Relaxed structures from a DFT study of atomic Al adsorbed on Rh(100)

They can include metastable forms and reference structures, such as a clean host or a free molecule. Learned potentials proposed many of the starting structures, and made any amorphous part.

A slab (AlRh80), relaxed in rev-vdW-DF2 with the first 48 atoms held:
81
Lattice="10.7803 0 0 0 10.7803 0 0 0 22.5" pbc="T T F"
Rh 0 0 6
Rh 2.695 0 6
Rh 5.39 0 6
Rh 8.085 0 6
Rh 0 2.695 6
Rh 2.695 2.695 6
Rh 5.39 2.695 6
Rh 8.085 2.695 6
Rh 0 5.39 6
Rh 2.695 5.39 6
Rh 5.39 5.39 6
Rh 8.085 5.39 6
Rh 0 8.085 6
Rh 2.695 8.085 6
Rh 5.39 8.085 6
Rh 8.085 8.085 6
Rh 1.347 1.347 7.906
Rh 4.043 1.347 7.906
Rh 6.738 1.347 7.906
Rh 9.433 1.347 7.906
Rh 1.347 4.043 7.906
Rh 4.043 4.043 7.906
Rh 6.738 4.043 7.906
Rh 9.433 4.043 7.906
Rh 1.347 6.738 7.906
Rh 4.043 6.738 7.906
Rh 6.738 6.738 7.906
Rh 9.433 6.738 7.906
Rh 1.347 9.433 7.906
Rh 4.043 9.433 7.906
Rh 6.738 9.433 7.906
Rh 9.433 9.433 7.906
Rh 0 0 9.811
Rh 2.695 0 9.811
Rh 5.39 0 9.811
Rh 8.085 0 9.811
Rh 0 2.695 9.811
Rh 2.695 2.695 9.811
Rh 5.39 2.695 9.811
Rh 8.085 2.695 9.811
Rh 0 5.39 9.811
Rh 2.695 5.39 9.811
Rh 5.39 5.39 9.811
Rh 8.085 5.39 9.811
Rh 0 8.085 9.811
Rh 2.695 8.085 9.811
Rh 5.39 8.085 9.811
Rh 8.085 8.085 9.811
Rh 1.345 1.348 11.742
Rh 4.042 1.347 11.735
Rh 6.74 1.347 11.742
Rh 1.354 4.05 11.717
Rh 4.043 4.041 11.732
Rh 6.731 4.049 11.719
Rh 9.432 4.04 11.742
Rh 1.346 6.738 11.732
Rh 4.043 6.737 11.728
Rh 6.739 6.737 11.732
Rh 9.432 6.737 11.735
Rh 1.354 9.426 11.718
Rh 4.042 9.434 11.732
Rh 6.731 9.426 11.718
Rh 9.432 9.435 11.742
Rh 9.432 1.347 11.769
Rh 0.033 2.726 13.597
Rh 2.704 2.7 13.555
Rh 5.383 2.7 13.555
Rh 8.055 2.727 13.597
Rh 0.007 5.398 13.555
Rh 2.696 5.389 13.554
Rh 5.392 5.389 13.554
Rh 8.082 5.398 13.556
Rh 0.006 8.077 13.555
Rh 2.695 8.086 13.554
Rh 5.392 8.085 13.554
Rh 8.081 8.077 13.556
Rh 0.033 10.748 13.597
Rh 8.054 10.748 13.597
Rh 2.704 10.775 13.555
Rh 5.383 10.774 13.555
Al 9.435 1.347 15.101

A slab (AlRh80), relaxed in rev-vdW-DF2 with the first 48 atoms held:
81
Lattice="10.7803 0 0 0 10.7803 0 0 0 22.5" pbc="T T F"
Rh 0 0 6
Rh 2.695 0 6
Rh 5.39 0 6
Rh 8.085 0 6
Rh 0 2.695 6
Rh 2.695 2.695 6
Rh 5.39 2.695 6
Rh 8.085 2.695 6
Rh 0 5.39 6
Rh 2.695 5.39 6
Rh 5.39 5.39 6
Rh 8.085 5.39 6
Rh 0 8.085 6
Rh 2.695 8.085 6
Rh 5.39 8.085 6
Rh 8.085 8.085 6
Rh 1.347 1.347 7.906
Rh 4.043 1.347 7.906
Rh 6.738 1.347 7.906
Rh 9.433 1.347 7.906
Rh 1.347 4.043 7.906
Rh 4.043 4.043 7.906
Rh 6.738 4.043 7.906
Rh 9.433 4.043 7.906
Rh 1.347 6.738 7.906
Rh 4.043 6.738 7.906
Rh 6.738 6.738 7.906
Rh 9.433 6.738 7.906
Rh 1.347 9.433 7.906
Rh 4.043 9.433 7.906
Rh 6.738 9.433 7.906
Rh 9.433 9.433 7.906
Rh 0 0 9.811
Rh 2.695 0 9.811
Rh 5.39 0 9.811
Rh 8.085 0 9.811
Rh 0 2.695 9.811
Rh 2.695 2.695 9.811
Rh 5.39 2.695 9.811
Rh 8.085 2.695 9.811
Rh 0 5.39 9.811
Rh 2.695 5.39 9.811
Rh 5.39 5.39 9.811
Rh 8.085 5.39 9.811
Rh 0 8.085 9.811
Rh 2.695 8.085 9.811
Rh 5.39 8.085 9.811
Rh 8.085 8.085 9.811
Rh 1.347 1.348 11.729
Rh 4.044 1.348 11.732
Rh 6.738 1.348 11.735
Rh 9.431 1.348 11.732
Rh 1.348 4.044 11.732
Rh 4.036 4.036 11.718
Rh 6.738 4.045 11.742
Rh 9.44 4.036 11.718
Rh 1.348 6.738 11.735
Rh 4.045 6.738 11.742
Rh 9.431 6.738 11.742
Rh 1.348 9.432 11.732
Rh 4.035 9.44 11.718
Rh 6.738 9.431 11.742
Rh 9.44 9.44 11.718
Rh 6.737 6.738 11.769
Rh 0 0 13.555
Rh 2.695 0 13.555
Rh 5.385 0.009 13.556
Rh 8.091 0.009 13.556
Rh 0 2.696 13.555
Rh 2.695 2.696 13.554
Rh 5.385 2.686 13.556
Rh 8.091 2.687 13.556
Rh 0.009 5.385 13.556
Rh 2.686 5.385 13.556
Rh 5.358 5.358 13.596
Rh 8.117 5.359 13.595
Rh 0.009 8.091 13.556
Rh 2.686 8.091 13.556
Rh 5.358 8.118 13.595
Rh 8.117 8.118 13.594
Al 6.738 6.738 15.098
